Simulation summary

According to PET-OMat-S (machine-learned potential), Bi2ClLaO4 [No. 123] (sheared by +0.75% between the [110] and [001] axes) has a lowest q = 0 optical phonon frequency ν_opt (minus sign if imaginary) of 44.71 cm-1.
At the PBE level, a sheet of VSSe (-1% biaxial strain in its plane) shows a lowest q = 0 optical phonon frequency ν_opt (minus sign if imaginary) of 154.4 cm-1.
At the SevenNet-l3i5 (machine-learned potential) level, La2MgO6Si [No. 123] shows a lowest q = 0 optical phonon frequency ν_opt (minus sign if imaginary) of -282.1 cm-1.
At the MACE-MPA-0 (machine-learned potential) level, Pd2Ni2SiGe3 [Pm] shows a lowest q = 0 optical phonon frequency ν_opt (minus sign if imaginary) of 94.90 cm-1.
According to PBEsol, Hg2MgSTe2 [No. 156] has a lowest q = 0 optical phonon frequency ν_opt (minus sign if imaginary) of 18.03 cm-1.
At the MACE-MPA-0+D3(BJ) (machine-learned potential) level, BaHfO6SnTi [No. 216] shows a lowest q = 0 optical phonon frequency ν_opt (minus sign if imaginary) of -130.3 cm-1.
According to r2SCAN, B2NP [No. 115] (-0.8% (001) biaxial strain) has a lowest q = 0 optical phonon frequency ν_opt (minus sign if imaginary) of 430.3 cm-1.
According to PBE, MgSe2Zn [No. 156] has a lowest q = 0 optical phonon frequency ν_opt (minus sign if imaginary) of 38.40 cm-1.
At the WC level, MgS [No. 186] shows a lowest q = 0 optical phonon frequency ν_opt (minus sign if imaginary) of 67.81 cm-1.
At the rigid-ion Morse (force field) level, 2H-AlCuO2 (under uniaxial strain of -1.5% in the [0001] direction) shows a lowest q = 0 optical phonon frequency ν_opt (minus sign if imaginary) of -110.6 cm-1.
According to PET-OMat-S (machine-learned potential), Ge3Si [No. 12] has a lowest q = 0 optical phonon frequency ν_opt (minus sign if imaginary) of 86.33 cm-1.
According to PBE, BiLiO6Ti2 [No. 123] has a lowest q = 0 optical phonon frequency ν_opt (minus sign if imaginary) of -226.7 cm-1.
At the PET-MAD-S 1.6 (machine-learned potential) level, AlGa2P3 [No. 156] shows a lowest q = 0 optical phonon frequency ν_opt (minus sign if imaginary) of 74.82 cm-1.
At the LDA level, AlCoMnNb [No. 216] ((001) plane strained biaxially by -1.5%, remaining dimensions unchanged) shows a lowest q = 0 optical phonon frequency ν_opt (minus sign if imaginary) of 245.2 cm-1.
At the SevenNet-l3i5 (machine-learned potential) level, C2GeLa6Zn [No. 123] shows a lowest q = 0 optical phonon frequency ν_opt (minus sign if imaginary) of -72.01 cm-1.
According to PBEsol, MgNaP [No. 186] has a lowest q = 0 optical phonon frequency ν_opt (minus sign if imaginary) of 60.88 cm-1.